Relaxed structures from a DFT study of interstitial O near the interface of amorphous Al2O3 on β-Ga2O3(-201)

They can include metastable forms and reference structures, such as a clean host or a free molecule. Learned potentials proposed many of the starting structures, and made any amorphous part.

A periodic cell (Al48Ga60O163), relaxed in r2SCAN:
271
Lattice="10.5862 0 0 0.3246 10.5813 0 0 0 25.3893" pbc="T T T"
Al 0.475 9.916 0.039
Ga 5.97 8.671 0.134
Ga 3.682 6.646 0.217
Ga 7.841 0.131 0.438
Ga 9.887 2.241 0.361
Ga 1.694 4.223 0.452
O 3.385 4.842 0.821
O 5.452 6.93 0.789
O 7.612 9.06 1.038
O 0.99 2.659 1.095
O 0.404 5.502 1.083
O 4.766 9.938 1.109
O 9.602 0.458 1.192
O 3.886 1.897 1.239
O 6.211 4.005 1.161
O 8.393 6.123 1.168
O 6.659 1.42 1.27
O 2.616 7.679 1.286
O 10.499 8.479 1.315
O 1.859 10.415 1.317
O 8.819 3.376 1.412
Ga 6.465 5.872 2.022
Ga 4.349 3.75 2.087
Ga 2.088 1.587 2.235
Ga 1.049 7.172 2.249
Ga 8.7 8.009 2.19
Ga 3.22 9.26 2.171
Ga 5.076 0.779 2.422
Ga 7.278 2.887 2.488
Ga 9.391 4.934 2.485
Ga 10.854 10.097 2.637
O 4.949 5.295 3.128
O 2.775 3.197 3.162
O 7.13 7.346 3.157
O 3.327 0.372 3.298
O 5.513 2.513 3.333
O 9.904 6.704 3.261
O 7.675 4.626 3.359
O 2.085 6.016 3.425
O 4.299 8.173 3.415
O 1.502 8.819 3.409
O 0.642 1.063 3.49
O 9.268 9.431 3.456
O 6.467 10.24 3.504
O 8.339 1.75 3.595
O 10.534 3.914 3.568
Ga 3.795 6.482 3.956
Ga 5.998 8.521 4.015
Ga 10.021 2.25 4.148
Ga 1.672 4.344 4.07
Ga 7.804 0.087 4.154
Ga 9.766 6.878 5.132
Ga 3.206 0.515 5.155
Ga 5.391 2.64 5.193
Ga 7.572 4.763 5.208
Ga 1.395 8.948 5.251
O 4.91 0.95 5.71
O 7.089 3.073 5.743
O 9.279 5.2 5.72
O 0.864 7.27 5.734
O 3.083 9.424 5.744
O 4.235 3.839 5.925
O 1.507 4.482 5.93
O 6.419 5.961 5.932
O 3.679 6.599 5.859
O 8.618 8.054 5.938
O 5.875 8.703 5.893
O 7.699 0.253 5.991
O 2.073 1.714 5.952
O 9.884 2.385 5.992
O 10.803 10.165 5.967
Ga 4.867 5.376 6.933
Ga 4.114 8.345 6.935
Ga 0.516 1.131 6.977
Ga 8.121 2.022 7.008
Ga 2.695 3.247 6.965
Ga 10.304 4.138 6.98
Ga 1.915 6.227 6.95
Ga 7.066 7.485 6.952
Ga 9.245 9.587 6.979
Ga 6.27 10.476 6.969
O 2.543 7.774 7.947
O 9.332 0.772 7.994
O 6.563 1.438 7.995
O 0.936 2.896 7.981
O 8.747 3.567 8.003
O 3.126 5.016 7.971
O 0.365 5.655 7.995
O 5.294 7.117 7.964
O 7.475 9.224 7.982
O 4.731 9.883 7.97
O 1.559 0.058 8.194
O 3.743 2.184 8.189
O 5.91 4.313 8.193
O 8.101 6.417 8.196
O 10.288 8.519 8.197
Ga 3.255 0.5 8.746
Ga 5.422 2.64 8.778
Ga 7.592 4.756 8.793
Ga 9.792 6.848 8.775
Ga 1.396 8.958 8.758
Ga 0.807 3.038 9.839
Ga 3.009 5.143 9.838
Ga 5.195 7.248 9.83
Ga 7.366 9.365 9.846
Ga 9.211 0.91 9.853
O 0.326 1.351 10.386
O 2.511 3.463 10.383
O 4.697 5.581 10.42
O 6.884 7.682 10.403
O 9.06 9.805 10.399
O 3.131 0.633 10.6
O 8.048 2.117 10.602
O 5.311 2.773 10.636
O 10.23 4.234 10.603
O 1.852 6.336 10.618
O 9.687 6.999 10.636
O 4.032 8.44 10.595
O 1.27 9.091 10.612
O 6.202 10.578 10.583
O 7.49 4.898 10.654
Ga 1.366 0.276 11.609
Ga 6.499 1.529 11.628
Ga 3.547 2.405 11.633
Ga 8.682 3.652 11.638
Ga 0.285 5.761 11.639
Ga 2.479 7.866 11.624
Ga 4.665 9.986 11.605
Ga 5.723 4.529 11.696
Ga 7.909 6.64 11.69
Ga 10.1 8.738 11.655
O 2.003 1.804 12.621
O 2.887 9.6 12.632
O 10.719 10.287 12.62
O 4.727 1.16 12.669
O 6.954 3.306 12.707
O 4.152 3.945 12.651
O 9.153 5.436 12.723
O 6.348 6.07 12.697
O 0.734 7.512 12.728
O 8.541 8.183 12.655
O 7.537 0.45 12.815
O 9.732 2.561 12.802
O 1.324 4.674 12.818
O 5.721 8.92 12.815
O 3.492 6.838 12.918
Ga 9.226 0.896 13.365
Ga 0.835 2.999 13.366
Ga 2.992 5.143 13.432
Ga 5.183 7.286 13.446
Ga 7.395 9.367 13.44
Al 2.815 9.712 14.397
Al 4.623 1.21 14.471
Al 6.917 3.398 14.517
Al 9.18 5.505 14.534
Al 0.658 7.581 14.529
O 6.243 1.79 14.882
O 4.456 10.136 14.881
O 8.599 3.897 14.957
O 1.314 0.234 15.104
O 0.233 5.939 15.075
O 2.239 8.196 15.116
O 9.067 0.946 15.215
O 0.729 2.908 15.195
O 5.687 4.537 15.191
O 2.898 5.05 15.245
O 3.501 2.307 15.333
O 8.039 6.666 15.286
O 5.383 7.401 15.297
O 10.077 8.68 15.261
O 7.321 9.542 15.29
Al 6.442 6.067 15.88
Al 1.837 1.718 16.005
Al 7.163 0.838 16.101
Al 4.058 3.891 16.07
Al 10.62 10.283 16.059
Al 9.609 2.741 16.166
Al 5.606 9.091 16.158
Al 1.352 5.129 16.423
Al 8.555 8.182 16.352
O 7.821 2.503 16.847
O 5.518 0.243 16.948
Al 2.414 8.257 16.924
O 0.092 1.343 17.091
O 10.464 4.151 17.167
O 3.998 9.029 17.245
O 1.551 6.748 17.33
O 9.254 9.691 17.275
O 2.613 4.136 17.402
O 6.89 5.325 17.405
O 6.816 8.161 17.351
O 1.164 9.423 17.394
O 7.986 0.14 17.527
O 2.577 1.043 17.545
O 5.061 3.562 17.642
O 9.377 7.076 17.654
Al 4.052 0.146 17.894
Al 6.923 3.492 18.03
Al 1.054 0.392 18.258
Al 8.218 5.942 18.361
Al 3.765 4.129 18.701
Al 0.36 7.383 18.679
Al 10.203 4.085 18.901
O 8.444 4.252 18.963
Al 6.637 8.271 19.12
Al 7.618 0.623 19.193
O 6.553 2.017 19.181
O 10.727 5.709 19.556
O 2.093 7.879 19.63
O 4.365 0.44 19.654
O 4.148 5.55 19.668
O 7.521 6.821 19.724
O 4.926 8.326 19.716
O 1.115 0.148 19.936
O 0.432 2.856 19.871
O 10.291 8.546 19.923
O 7.479 9.619 19.864
O 9.093 0.681 20.031
O 3.453 2.944 19.987
Al 3.604 7.17 20.119
Al 5.134 2.107 20.301
Al 1.909 3.061 20.821
Al 1.227 9.075 20.847
Al 4.42 9.705 20.792
Al 10.536 1.25 20.939
Al 9.079 9.546 20.933
O 5.776 3.723 21.003
Al 0.327 5.8 21.305
Al 5.007 5.299 21.36
Al 7.991 6.481 21.404
O 1.659 4.637 21.687
O 9.239 5.217 21.84
O 4.079 6.859 21.807
O 2.911 9.418 21.754
O 5.397 1.466 21.973
O 1.578 1.798 21.953
O 0.906 7.3 22.007
O 8.661 8.003 21.963
O 10.617 10.196 21.956
O 6.403 6.238 22.068
O 5.524 9.313 22.106
O 9.513 2.191 22.275
O 8.144 10.524 22.371
Al 6.152 0.058 22.765
Al 5.605 3.134 22.784
O 4.288 4.416 22.806
Al 5.48 7.634 22.835
Al 8.9 3.721 22.914
Al 9.266 0.627 23.248
Al 2.638 4.739 23.19
O 7.199 3.687 23.503
Al 3.105 9.39 23.549
Al 1.739 1.696 23.683
Al 0.976 7.353 23.74
Al 8.624 8.272 23.711
O 6.912 7.945 24.004
O 3.059 0.511 24.099
O 2.059 3.38 24.161
O 2.181 6.11 24.229
O 4.261 8.135 24.193
O 9.867 7.024 24.258
O 1.532 8.933 24.265
O 0.246 1.005 24.374
O 5.278 2.397 24.416
O 9.764 4.133 24.42
O 9.422 9.707 24.43
O 6.193 10.48 24.516
O 8.268 1.653 24.694
Al 4.487 0.951 25.153
Al 6.827 2.86 25.16
Al 9.59 5.639 25.31

A periodic cell (Al48Ga60O163, charge -1, net moment 1 μB), relaxed in r2SCAN:
271
Lattice="10.5862 0 0 0.3246 10.5813 0 0 0 25.3893" pbc="T T T"
Al 0.457 9.934 0.039
Ga 5.961 8.685 0.135
Ga 3.673 6.657 0.218
Ga 7.832 0.142 0.434
Ga 9.877 2.254 0.355
Ga 1.69 4.234 0.461
O 3.383 4.852 0.819
O 5.446 6.937 0.78
O 7.604 9.072 1.036
O 0.984 2.666 1.093
O 0.394 5.511 1.075
O 4.759 9.949 1.107
O 9.592 0.468 1.188
O 3.884 1.907 1.241
O 6.209 4.011 1.159
O 8.381 6.126 1.168
O 6.651 1.43 1.265
O 2.605 7.694 1.278
O 10.489 8.489 1.311
O 1.85 10.427 1.313
O 8.816 3.385 1.413
Ga 6.463 5.879 2.015
Ga 4.35 3.756 2.085
Ga 2.083 1.595 2.234
Ga 1.042 7.185 2.249
Ga 8.695 8.02 2.188
Ga 3.213 9.271 2.172
Ga 5.074 0.787 2.425
Ga 7.278 2.891 2.489
Ga 9.386 4.94 2.489
Ga 10.848 10.108 2.638
O 2.773 3.207 3.149
O 4.95 5.301 3.115
O 7.127 7.352 3.145
O 3.325 0.38 3.296
O 5.517 2.517 3.337
O 9.902 6.71 3.256
O 7.675 4.626 3.364
O 2.089 6.02 3.401
O 4.302 8.175 3.393
O 1.499 8.829 3.403
O 9.264 9.44 3.45
O 0.638 1.072 3.484
O 6.471 10.244 3.497
O 8.342 1.75 3.589
O 10.536 3.915 3.559
Ga 3.798 6.486 3.946
Ga 5.997 8.525 4.008
Ga 1.673 4.354 4.059
Ga 7.805 0.092 4.164
Ga 10.021 2.255 4.156
Ga 9.773 6.882 5.135
Ga 3.212 0.516 5.159
Ga 5.412 2.632 5.204
Ga 7.585 4.75 5.219
Ga 1.399 8.954 5.252
O 4.923 0.939 5.701
O 9.296 5.196 5.707
O 0.882 7.264 5.709
O 3.1 9.413 5.717
O 7.112 3.058 5.75
O 3.698 6.589 5.836
O 2.08 1.719 5.938
O 4.253 3.835 5.917
O 1.527 4.491 5.909
O 6.433 5.953 5.927
O 8.623 8.057 5.927
O 5.881 8.693 5.878
O 7.706 0.254 5.996
O 9.891 2.385 5.995
O 10.806 10.173 5.954
Ga 4.885 5.368 6.937
Ga 1.933 6.216 6.931
Ga 4.135 8.335 6.914
Ga 0.522 1.133 6.993
Ga 8.139 2.013 7.049
Ga 2.711 3.247 6.958
Ga 10.316 4.139 6.973
Ga 7.08 7.477 6.952
Ga 9.256 9.592 6.994
Ga 6.284 10.473 6.97
O 0.965 2.924 7.949
O 2.574 7.754 7.912
O 9.351 0.761 8.013
O 6.567 1.432 8.004
O 8.766 3.571 8.008
O 3.148 5.013 7.959
O 0.385 5.649 7.981
O 5.304 7.106 7.952
O 7.47 9.209 7.963
O 4.749 9.871 7.96
O 1.606 0.027 8.132
O 10.325 8.488 8.145
O 3.768 2.176 8.172
O 5.933 4.299 8.191
O 8.121 6.398 8.18
Ga 3.277 0.495 8.733
Ga 1.429 8.935 8.719
Ga 5.434 2.635 8.804
Ga 7.609 4.75 8.815
Ga 9.811 6.838 8.771
Ga 0.838 3.097 9.814
Ga 3.032 5.151 9.836
Ga 5.191 7.241 9.826
Ga 7.352 9.341 9.836
Ga 9.293 0.855 9.935
O 0.442 1.377 10.215
O 9.066 9.722 10.291
O 2.556 3.465 10.355
O 4.725 5.565 10.405
O 6.886 7.647 10.369
O 1.342 9.06 10.544
O 3.194 0.634 10.585
O 8.105 2.073 10.644
O 10.248 4.222 10.644
O 1.87 6.319 10.623
O 9.692 6.958 10.616
O 4.057 8.436 10.614
O 6.231 10.563 10.616
O 5.346 2.759 10.66
O 7.507 4.857 10.673
Ga 1.451 0.318 11.498
Ga 2.47 7.874 11.63
Ga 10.101 8.726 11.619
Ga 4.69 9.976 11.637
Ga 6.558 1.495 11.678
Ga 3.581 2.431 11.653
Ga 8.726 3.601 11.703
Ga 5.735 4.515 11.711
Ga 0.293 5.774 11.678
Ga 7.904 6.591 11.668
O 10.653 10.5 12.124
O 2.019 1.837 12.575
O 8.507 8.127 12.581
O 2.885 9.635 12.633
O 4.76 1.172 12.703
O 6.958 3.279 12.739
O 4.149 3.978 12.659
O 6.34 6.057 12.701
O 0.718 7.522 12.682
O 1.317 4.668 12.841
O 9.137 5.399 12.756
O 5.736 8.916 12.848
O 7.585 0.419 12.876
O 9.735 2.502 12.896
O 3.486 6.863 12.927
Ga 0.839 2.982 13.39
Ga 2.969 5.178 13.444
Ga 9.335 0.734 13.459
Ga 5.183 7.281 13.454
Ga 7.445 9.324 13.454
O 10.229 9.472 14.021
Al 2.785 9.795 14.409
Al 4.671 1.222 14.506
Al 6.917 3.368 14.539
Al 0.442 7.874 14.531
Al 9.157 5.535 14.575
O 4.469 10.155 14.92
O 6.293 1.758 14.989
O 1.39 0.388 15.099
O 8.557 3.922 15.052
O 10.763 6.111 15.061
O 2.104 8.324 15.134
O 0.76 3.013 15.236
O 5.674 4.514 15.206
O 9.069 1.06 15.284
O 3.55 2.354 15.339
O 2.892 5.107 15.259
O 7.99 6.67 15.343
O 5.337 7.373 15.316
O 7.293 9.468 15.307
Al 6.406 6.04 15.907
O 9.969 8.644 15.89
Al 1.88 1.799 16.005
Al 4.051 3.933 16.085
Al 7.281 0.738 16.163
Al 9.618 2.78 16.196
Al 5.541 9.078 16.154
Al 1.32 5.237 16.394
Al 10.355 10.392 16.361
Al 8.359 8.189 16.507
Al 2.279 8.382 16.925
O 7.906 2.379 17.028
O 5.615 0.159 17.057
O 0.09 1.453 17.171
O 10.435 4.25 17.174
O 3.914 9.087 17.249
O 2.605 4.215 17.411
O 6.859 5.272 17.429
O 1.466 6.844 17.358
O 6.698 8.106 17.39
O 8.658 10.349 17.356
O 1.079 9.581 17.494
O 2.627 1.14 17.568
O 5.046 3.532 17.675
O 9.222 7.14 17.823
Al 4.071 0.168 17.907
Al 6.917 3.427 18.09
Al 1.111 0.538 18.305
Al 8.12 5.917 18.44
Al 3.751 4.132 18.714
Al 0.286 7.398 18.717
Al 7.728 0.547 18.906
Al 10.187 4.12 18.903
O 8.424 4.25 19.025
O 6.577 1.93 19.178
Al 6.573 8.274 19.157
O 10.7 5.734 19.587
O 4.334 0.45 19.673
O 4.127 5.562 19.681
O 2.055 7.907 19.672
O 4.867 8.347 19.728
O 7.382 6.791 19.785
O 7.488 9.628 19.774
O 0.427 2.885 19.866
O 10.265 8.598 19.933
O 1.131 0.211 19.971
O 9.079 0.698 19.969
O 3.446 2.953 20.006
Al 3.561 7.178 20.13
Al 5.164 2.079 20.285
Al 1.901 3.078 20.83
Al 1.201 9.127 20.845
Al 4.375 9.722 20.804
Al 10.492 1.284 20.921
Al 9.029 9.6 20.898
O 5.78 3.724 20.986
Al 0.297 5.815 21.33
Al 4.994 5.301 21.354
Al 7.943 6.489 21.44
O 1.634 4.655 21.698
O 4.06 6.865 21.815
O 2.881 9.443 21.781
O 9.206 5.236 21.861
O 8.621 8.023 21.949
O 10.583 10.237 21.945
O 5.372 1.474 21.981
O 1.549 1.835 21.972
O 0.867 7.314 22.028
O 6.371 6.222 22.134
O 5.508 9.317 22.096
O 9.478 2.209 22.262
O 8.122 10.537 22.358
Al 6.132 0.066 22.754
Al 5.585 3.136 22.773
O 4.263 4.406 22.785
Al 5.452 7.643 22.844
Al 8.871 3.733 22.912
Al 9.246 0.642 23.234
Al 2.624 4.755 23.189
O 7.175 3.693 23.503
Al 3.081 9.409 23.566
Al 1.724 1.719 23.69
Al 8.607 8.293 23.696
Al 0.957 7.366 23.753
O 6.896 7.971 24.003
O 3.038 0.528 24.112
O 2.047 3.401 24.171
O 2.174 6.129 24.233
O 4.243 8.155 24.2
O 9.843 7.039 24.263
O 1.51 8.948 24.274
O 0.227 1.024 24.372
O 5.256 2.412 24.416
O 9.742 4.14 24.416
O 9.406 9.723 24.422
O 6.178 10.496 24.509
O 8.253 1.665 24.689
Al 4.476 0.964 25.152
Al 6.808 2.866 25.155
Al 9.574 5.646 25.308

A periodic cell (Al48Ga60O163, charge +2), relaxed in r2SCAN:
271
Lattice="10.5862 0 0 0.3246 10.5813 0 0 0 25.3893" pbc="T T T"
Al 0.45 9.916 0.035
Ga 5.954 8.672 0.148
Ga 3.667 6.649 0.227
Ga 7.823 0.139 0.44
Ga 9.872 2.248 0.351
Ga 1.682 4.23 0.424
O 3.374 4.846 0.794
O 5.439 6.932 0.79
O 7.607 9.056 1.022
O 0.99 2.655 1.056
O 0.392 5.499 1.065
O 4.751 9.949 1.102
O 9.585 0.464 1.173
O 3.872 1.904 1.238
O 6.196 4.01 1.153
O 8.377 6.122 1.165
O 6.647 1.431 1.254
O 2.596 7.692 1.272
O 10.48 8.485 1.302
O 1.839 10.421 1.304
O 8.807 3.384 1.401
Ga 6.461 5.874 2.024
Ga 4.334 3.758 2.08
Ga 2.073 1.601 2.228
Ga 1.033 7.182 2.245
Ga 8.691 8.017 2.194
Ga 3.199 9.272 2.176
Ga 5.058 0.795 2.43
Ga 7.266 2.897 2.485
Ga 9.38 4.944 2.487
Ga 10.841 10.113 2.632
O 2.758 3.214 3.149
O 4.931 5.308 3.116
O 7.116 7.36 3.151
O 3.31 0.384 3.295
O 5.502 2.526 3.329
O 9.895 6.716 3.255
O 7.661 4.638 3.354
O 2.074 6.03 3.417
O 4.286 8.186 3.408
O 1.49 8.832 3.401
O 9.256 9.447 3.448
O 0.627 1.079 3.478
O 6.459 10.252 3.494
O 8.328 1.763 3.589
O 10.525 3.924 3.561
Ga 3.782 6.497 3.957
Ga 5.984 8.537 4.014
Ga 1.66 4.359 4.067
Ga 7.792 0.102 4.155
Ga 10.009 2.264 4.151
Ga 9.763 6.892 5.131
Ga 3.198 0.534 5.154
Ga 5.385 2.659 5.191
Ga 7.567 4.779 5.207
Ga 1.389 8.966 5.245
O 4.902 0.969 5.709
O 7.083 3.092 5.745
O 9.273 5.216 5.72
O 0.859 7.289 5.735
O 3.074 9.444 5.745
O 4.232 3.859 5.927
O 1.5 4.501 5.93
O 6.416 5.979 5.93
O 3.673 6.618 5.859
O 8.616 8.07 5.937
O 5.869 8.723 5.892
O 7.694 0.272 5.992
O 2.069 1.733 5.956
O 9.878 2.404 5.995
O 10.8 10.182 5.971
Ga 4.863 5.397 6.929
Ga 1.911 6.247 6.949
Ga 7.063 7.504 6.946
Ga 4.11 8.367 6.931
Ga 0.511 1.152 6.975
Ga 8.116 2.043 7.008
Ga 2.689 3.271 6.963
Ga 10.3 4.159 6.981
Ga 9.241 9.604 6.975
Ga 6.265 10.499 6.967
O 9.329 0.794 7.998
O 6.559 1.461 8.002
O 0.932 2.919 7.989
O 8.744 3.587 8.014
O 3.122 5.04 7.977
O 0.361 5.674 8.001
O 5.292 7.141 7.96
O 2.54 7.794 7.951
O 7.471 9.245 7.98
O 4.727 9.906 7.974
O 1.547 0.089 8.212
O 3.733 2.219 8.201
O 5.902 4.347 8.206
O 8.091 6.446 8.211
O 10.275 8.545 8.216
Ga 3.249 0.531 8.734
Ga 1.392 8.98 8.748
Ga 5.418 2.669 8.773
Ga 7.589 4.781 8.793
Ga 9.789 6.865 8.778
Ga 9.217 0.938 9.846
Ga 0.811 3.073 9.84
Ga 3.006 5.177 9.838
Ga 5.197 7.277 9.815
Ga 7.37 9.389 9.834
O 0.32 1.394 10.419
O 2.507 3.504 10.415
O 4.69 5.623 10.442
O 6.876 7.718 10.429
O 9.052 9.842 10.423
O 5.889 0.037 10.573
O 3.137 0.676 10.602
O 8.069 2.146 10.63
O 5.319 2.815 10.643
O 10.24 4.264 10.632
O 1.843 6.361 10.638
O 4.031 8.466 10.593
O 1.269 9.119 10.614
O 7.492 4.925 10.669
O 9.681 7.012 10.651
Ga 1.378 0.308 11.603
Ga 6.505 1.563 11.611
Ga 3.558 2.447 11.645
Ga 8.694 3.687 11.647
Ga 2.471 7.901 11.609
Ga 10.107 8.761 11.641
Ga 4.661 10.031 11.559
Ga 5.728 4.559 11.691
Ga 0.285 5.789 11.662
Ga 7.92 6.656 11.69
O 2.901 9.638 12.633
O 10.742 10.304 12.634
O 4.765 1.218 12.685
O 2.025 1.823 12.652
O 6.962 3.341 12.738
O 4.167 3.983 12.681
O 6.352 6.098 12.721
O 8.556 8.197 12.667
O 7.54 0.502 12.83
O 9.139 5.442 12.778
O 0.704 7.552 12.755
O 5.704 8.998 12.783
O 9.732 2.628 12.861
O 1.315 4.715 12.865
O 3.463 6.886 12.916
Ga 9.248 0.932 13.313
Ga 5.164 7.352 13.336
Ga 0.858 3.025 13.377
Ga 2.994 5.186 13.427
Ga 7.394 9.397 13.364
Al 2.821 9.755 14.387
Al 4.704 1.263 14.473
Al 6.934 3.403 14.523
Al 9.173 5.517 14.587
Al 0.595 7.653 14.55
O 4.467 10.213 14.914
O 6.33 1.794 14.994
O 8.572 3.906 15.12
O 0.216 6 15.128
O 2.201 8.248 15.111
O 1.336 0.236 15.175
O 9.129 1.001 15.174
O 0.785 2.905 15.221
O 2.926 5.082 15.249
O 5.365 7.5 15.187
O 7.3 9.545 15.217
O 5.728 4.558 15.256
O 8.031 6.723 15.307
O 3.585 2.339 15.377
O 10.037 8.784 15.363
Al 6.388 6.168 15.754
Al 1.923 1.724 16.006
Al 7.352 0.689 16.077
Al 4.113 3.941 16.084
Al 5.57 9.142 16.071
Al 10.577 10.369 16.109
Al 9.686 2.711 16.176
Al 1.423 5.165 16.425
Al 8.514 8.339 16.378
Al 2.417 8.285 16.888
O 5.664 0.167 17.042
O 0.128 1.336 17.134
O 8.007 2.207 17.07
O 10.546 4.16 17.18
O 3.994 9.047 17.218
O 8.733 10.17 17.223
O 1.586 6.774 17.342
O 6.776 8.267 17.328
O 2.777 4.165 17.413
O 7.134 5.507 17.411
O 1.068 9.37 17.495
O 2.629 1.015 17.553
O 5.941 6.219 17.607
O 9.381 7.298 17.669
O 5.281 3.562 17.754
Al 4.115 0.116 17.914
Al 7.04 3.165 18.228
Al 1.107 0.393 18.286
Al 8.594 5.981 18.571
Al 0.414 7.609 18.588
Al 3.898 4.083 18.746
Al 7.787 0.364 18.811
Al 10.226 3.985 18.881
O 8.452 4.163 18.896
Al 6.596 8.163 19.131
O 6.654 1.741 19.244
O 10.429 5.75 19.489
O 4.364 0.377 19.667
O 4.132 5.516 19.715
O 2.046 7.854 19.665
O 4.891 8.265 19.72
O 7.538 9.518 19.733
O 0.477 2.813 19.844
O 7.555 6.759 19.751
O 9.135 0.63 19.896
O 10.267 8.6 19.933
O 1.138 0.129 19.961
O 3.492 2.873 19.974
Al 3.559 7.124 20.158
Al 5.188 1.989 20.308
Al 1.952 3.038 20.811
Al 4.404 9.653 20.806
Al 10.542 1.234 20.938
O 5.809 3.659 20.947
Al 1.212 9.07 20.915
Al 9.012 9.554 20.948
Al 0.256 5.808 21.256
Al 5.008 5.246 21.352
Al 7.957 6.474 21.463
O 1.628 4.662 21.591
O 9.203 5.203 21.839
O 4.042 6.811 21.84
O 2.899 9.388 21.777
O 10.582 10.209 21.939
O 5.353 1.421 21.995
O 1.558 1.8 21.951
O 0.837 7.309 21.977
O 8.628 8.009 21.979
O 6.365 6.208 22.079
O 5.541 9.262 22.083
O 9.475 2.18 22.211
O 8.119 10.55 22.306
O 4.24 4.331 22.724
Al 6.134 0.024 22.763
Al 5.579 3.083 22.774
Al 8.861 3.699 22.907
Al 5.443 7.604 22.858
Al 2.609 4.758 23.13
Al 9.234 0.63 23.245
O 7.162 3.669 23.482
Al 3.077 9.387 23.582
Al 1.723 1.706 23.689
Al 0.941 7.342 23.728
Al 8.6 8.245 23.746
O 6.886 7.92 24.008
O 3.034 0.51 24.105
O 2.021 3.407 24.114
O 2.159 6.114 24.184
O 9.84 6.998 24.248
O 4.238 8.135 24.201
O 1.489 8.927 24.246
O 0.216 1.008 24.346
O 5.253 2.382 24.416
O 9.733 4.11 24.404
O 9.387 9.706 24.404
O 6.18 10.464 24.507
O 8.248 1.65 24.665
Al 4.468 0.937 25.164
Al 6.799 2.854 25.162
Al 9.566 5.613 25.311
